{"formula": "Cd5MgS2Se4", "sg": "Cm, no. 8", "xc": "PET-OMAD-S (machine-learned potential)", "shear modulus (Hill average) [GPa]": 15.09, "Young's modulus (Hill average) [GPa]": 41.31, "highest zone-centre vibration of the computed cell [cm⁻¹]": 312.1, "Poisson's ratio (Hill average)": 0.369, "longitudinal speed of sound in a polycrystal [km/s]": 3.802, "transverse speed of sound in a polycrystal [km/s]": 1.732}